CCSD(T)//ωB97X-D3(BJ) gives the bimolecular gas-phase exchange MoF5 + SiH2Cl2 → MoHF4 + SiHCl2F (remark: not checked against measurements) a ΔH_r(T = 298 K) of -62.8 kJ/mol.
r2SCAN predicts that cubic In2O3 (space group Ia-3) in which S replaces 1.04% of the O atoms (4.8×10²⁰ cm⁻³) (periodic array of neutral dopants, at the undoped r2SCAN lattice, no spin-orbit coupling) (remark: not checked against measurements) has a change in VBM energy due to doping, with the host atom cores as reference of -0.007 eV, a VBM spectral weight of 95 %, a VBM weight on S of 1.5 %, a dopant-induced CB edge shift (host-core reference) of 0.043 eV, an unfolded weight at the conduction band edge E_c of 99 % and a S contribution to the conduction band minimum of 0.6 %.
optB88-vdW//rev-vdW-DF2 gives scission of surface-bound CoH(PF3) into surface-bound CoH and PF3 on the Co/Si termination of CoSi2(110) (remark: this method puts whole depositions too far uphill) a reaction energy E_rxn, non-interacting separate adsorbates of -0.79 eV.
r2SCAN predicts that AlAs (F-43m) at 6.25% Si occupancy of the As site (1.4×10²¹ Si atoms per cm³) (periodic array of neutral dopants, at the undoped r2SCAN lattice, no spin-orbit coupling) (remark: not checked against measurements) has an energy shift on doping of the lowest component of the split conduction band minimum of 0.037 eV, an unfolded spectral weight of the lowest component of the split conduction band minimum of 67 %, an energy shift on doping of the second-lowest component of the split conduction band minimum of 0.134 eV and a spectral weight of the first excited sublevel of the split conduction band minimum (CBM) of 33 %.
r²SCAN+rVV10 gives the reaction Ga-N-H* + SiH2I2 → Ga-N-SiH2I* + HI (next cycle's ligand exchange; following N-H* + GaMe3 → N-GaMe2* + CH4 and then N-GaMe2* + NH3 → N-GaMe(NH2)* + CH4 and then N-GaMe(NH2)* + NH3 → N-Ga(NH2)2* + CH4; the grafted Ga is bonded to one N and one NH2 of the surface) on β-phase Si3N4(0001) at coverages of 6.0 NH2 nm⁻² and 6.0 NH nm⁻² (1.50 nm² cell) a zero-point vibrational energy (ZPVE) correction to the barrier from the adsorbed state of -0.02 eV, a zero-point energy of the transition state relative to that of the isolated reactants of 0.01 eV, a zero-point energy correction to the adsorption energy before reaction of 0.04 eV and a zero-point energy correction to the reaction energy (separated reactants to separated products) of -0.13 eV.
RPBE ΔSCF on r²SCAN+rVV10 geometries gives a C atom (bonded to N and 3 C; one of 2 alike) of intact adsorbed W(NtBu)2(NMe2)2 on distorted cubic TaN(100) without adsorbates (coverage 0.65 per nm²) (remark: its lab check passed, but had no case like this; the thin slab distorts; the surface is metastable, as it has a lower form; the slab is probably too thin, so it may be 0.4 eV off; at best metastable, as a reacted form is lower; a bond of the surface opens; the hole is probably overscreened in this small cell; a charge-transfer final state, so the main line may lie higher) a C 1s binding energy (referenced to the Fermi level, calibrated to one measured line) of 286.82 eV.
PBEsol on rescaled r²SCAN geometries gives a freestanding nanowire (growth direction [111], diameter 0.44 nm) of cubic RuAl (Pm-3m) (6 atoms per repeat, as Al3Ru3) a N(E_F) of 0.677 states/(eV atom).
HSE06 predicts that interstitial hydrogen near the interface between amorphous Al2O3 and bixbyite In2O3(001) (2.6 Å into the bixbyite In2O3 from interface 2, bonded to 1 O at charge +1, bonded to 1 Al + 1 In at charge -1, Fermi level at the VBM of bixbyite In2O3, against H2 molecules) (remark: one site in one model; not converged with the cell's size; its depth differs with its charge; not checked against measurements) has a formation energy of the defect with charge q = -1 of 4.09 eV.
PBEsol on HSE06 geometries predicts that N_O-Si_Al in α-Al2O3 (charge +1, spin 1/2, about C1 symmetry, nucleus: O with 4 Al at 1.85 to 2.03 Å, 2.72 Å from the atom with the most spin) has an a_iso(¹⁷O) of -8.61 MHz, a ¹⁷O anisotropic HFCC A_aniso (A∥ = A_iso + 2A_aniso) of -8.27 MHz, a quadrupolar coupling constant χ of oxygen-17 of 2.21 MHz and a local spin population from Voronoi analysis of 0.050 electrons.
PBEsol (partly with r²SCAN force constants) + T-matrix and Boltzmann transport predicts that the point defect W_In in rhombohedral ZnInGaO4 (R3m) (ordered model, charge +2, 1 unpaired electron, no free-carrier scattering, 1e20 defects/cm³, 300 K, relaxation-time approximation) (remark: the same calculation in r2SCAN missed its lab check on dopants that give free carriers; the defect's scattering is probably a little low; leaves out scattering by the defect's spin or reorientation; the change in the bonds probably reaches beyond the atoms calculated; the real, disordered material conducts heat much less well; sensitive to a small gap between the defect's levels) has a cut-off frequency below which phonon modes account for 50% of the lattice heat conduction of 1.3 THz and a phonon MFP Λ at κ_cum/κ_L = 50% of 220 nm.
RPBE on r²SCAN geometries predicts that a PKA on the B sublattice of cubic BN (F-43m) (bonded to 4 N, 184-atom cell at 0 K, kicked about 3° off [111], 3° from pointing at a bonded neighbour, on a line that passes 0.1 Å from the N atom 1.6 Å ahead, one trajectory after a recoil of 39.1 eV) (remark: not checked against measurements) has a trajectory's peak potential energy above that of the defect-free crystal of 28.90 eV.
HSE06 gives an O vacancy with added N near the interface of HfO2/SiO2 on Si0.75Ge0.25(001) strained to Si (0.1 Å into the amorphous SiO2 from interface 1, the upper (001) face of Si0.75Ge0.25 against SiO2) (remark: one site in one model) a net magnetic moment (spin only) in charge state +1 of 0.00 μB, a N–Si bond length, the shortest bond of the N atom, in charge state +1 of 1.669 Å and an intrinsic atomic orbital (IAO) partial charge of N in charge state +1 of -1.04 e.
LAK with a full core hole on r²SCAN geometries gives an O atom (neighbours Zn at 1.95 Å (which has 4 O), Zn at 2.00 Å (4 O), Zn at 2.03 Å (5 O), In at 2.10 Å (5 O)) in In-Ga-Zn oxide (amorphous, 2:1:2 metal atomic ratio) (defect-free, quenched sample 5, 1 eV broadening, energy scale calibrated to ZnO's measured peak) (remark: not checked against measurements; a learned potential made the glass) an O K-edge σ_abs at peak 1 of 2 of 0.95 Mb and an O K-edge XAS intensity at the top of peak 2 of 2 (as a cross section) of 0.64 Mb.
ωB97X-D3(BJ) predicts that gaseous LaH(iPr)2 (name: hydridodiisopropyllanthanum) has a net Hirshfeld charge on the La atom of 0.66 e, a Hirshfeld partial charge on the terminal hydrogen bound to the central lanthanum of -0.30 e and a Hirshfeld charge on each isopropyl ligand of -0.18 e.
rev-vdW-DF2//r²SCAN+rVV10 predicts that the reaction O-Hf(NMe2)3* + H2O → O-Hf(NMe2)2(OH)* + HNMe2 (co-reactant's ligand exchange; following O-H* + Hf(NMe2)4 → O-Hf(NMe2)3* + HNMe2; the grafted Hf is bonded to one O and one OH of the surface) on amorphous Ta2O5 with 4.7×10¹⁴ OH/cm² (1.27 nm² cell) (remark: not checked against measurements; one patch of a glass that a learned potential made; the starting surface has a lower form) has an adsorption energy before reaction, E(adsorbed) − E(separated) of -0.68 eV.
r²SCAN + T-matrix and Boltzmann transport gives the point defect As_Zn in cubic ZnTe (charge +1, no free-carrier scattering, 1e20 defects/cm³) (remark: this method missed its lab check on dopants that give free carriers; the defect's scattering is probably a little low) a LTC at 300 K with a 20 nm boundary MFP of 2.39 W/mK, a LTC at 300 K with a 100 nm boundary MFP of 4.36 W/mK and a LTC at 300 K with a 1000 nm boundary MFP of 6.90 W/mK.